Calculated properties

crystal & symmetry & theory & volume [Å^3/atom] \\
\hline
NpHCl6 & P-1 & r2SCAN+rVV10 & 26 \\
Y2RuPt & P4/mmm & r2SCAN & 20 \\
Ca$_3$InGa$_3$ & C2/m, monoclinic & r2SCAN & 25 \\
C$_8$H$_{10}$F$_3$N$_3$O$_3$ & P-1, triclinic & r2SCAN+rVV10 & 9 \\
Li$_2$NbBr$_6$ & R-3, rhombohedral & r2SCAN+rVV10 & 26 \\
RbSbOSe & Cc, monoclinic & r2SCAN+rVV10 & 28 \\
LaCeCu$_2$Bi$_2$Sb$_2$ & P4mm, tetragonal & r2SCAN+rVV10 & 25 \\
Rb$_2$BaCdSb$_2$ & Pmc2$_1$, orthorhombic & r2SCAN+rVV10 & 37 \\